First-principles data

When MoO2Cl2 adsorbed on a full inhibitor layer of butylphosphonic acid (bound by BuPO3H2 → PC4H10O3* + ½ H2; 5.9 per nm²), less one molecule per cell, on bare Mo(110) (1.54 nm² cell, gas at 10 Pa) is calculated with transition-state theory on r²SCAN+rVV10 (remark: not checked against measurements; the adsorbed precursor has a lower state, perhaps behind a barrier; the adsorbed precursor is ionized, so this holds only at about one per cell; the reference layer relaxed to a lower form; with estimated vibrations), the log10 of the equilibrium fractional coverage of the molecular (non-dissociated) precursor state at 400 °C, ignoring its reactions is -4.6.
When MoO2Cl2 adsorbed on a full inhibitor layer of aniline (bound by aniline + OH* → C6H6N* + H2O; 2.3 per nm²), less one molecule per cell, on hydroxylated monoclinic ZrO2(-111), with 4.5 bridging OH per nm² (1.33 nm² cell, gas at 10 Pa) is calculated with transition-state theory on rev-vdW-DF2//r²SCAN+rVV10 (remark: not checked against measurements; with estimated vibrations), the log10 of the equilibrium fractional coverage of the molecular (non-dissociated) precursor state at 400 °C, ignoring its reactions is -1.4.
When MoO2Cl2 adsorbed on a full inhibitor layer of bis(dimethylamino)dimethylsilane (bound by SiMe2(NMe2)2 + H* → SiC4H12N* + C2H7N; 2.0 per nm²), less one molecule per cell, on beta-Si₃N₄ (0001) with 6.0 OH and 6.0 NH groups per nm² (A = 1.50 nm², P = 10 Pa) is calculated with transition-state theory on r²SCAN+rVV10 (remark: not checked against measurements; the slab has a lower form; with estimated vibrations), the log10 of the equilibrium fractional coverage of the molecular (non-dissociated) precursor state at 400 °C, ignoring its reactions is -6.0.
We ran transition-state theory on rev-vdW-DF2//r²SCAN+rVV10 on tetrakis(dimethylamido)hafnium adsorbed on a full inhibitor layer of acetylacetone (enol) (bound by Hacac → C5H7O2* + ½ H2; 3.4 per nm²), less one molecule per cell, on clean TiN(100) (A = 1.78 nm², P = 10 Pa) (remark: not checked against measurements; with estimated vibrations) and found that its log10 of the equilibrium fractional coverage of the molecular (non-dissociated) precursor state at 250 °C, ignoring its reactions is -11.1.